First-principles data

## ZrHfGeSiO8 (Pmmm)
PBE results
remark: doubtful: the cell and its end members may not have kept one structure
formation energy referenced to the Pmmm phases of ZrGe$_2$SiO$_8$ and ZrHf$_2$SiO$_8$: 25.96 meV atom⁻¹